At the PBEsol level, ScNb3Zr2 in P-62m shows a density of states within about 0.2 eV of the Fermi level of 1.226 states/eV per atom.
According to PBEsol+D3, LiLa2CuO2S2 in P-4m2 (biaxially strained by +1.6% in the (100) plane, cell otherwise fixed) has a calculated smallest direct gap of 2.068 eV.
At the r²SCAN level, BaSrSeSO8 in P3m1 ((10-10) in-plane biaxial strain of -0.5%) shows a calculated smallest direct gap of 4.957 eV.
At the PET-OMAD-S (machine-learned potential) level, SrPdO3 in C2/m (biaxially strained by +2% in the (010) plane, cell otherwise fixed) shows an energy relative to the unstrained cell of 8.159 meV/atom and a mean in-plane stress, positive in tension of 4.654 GPa.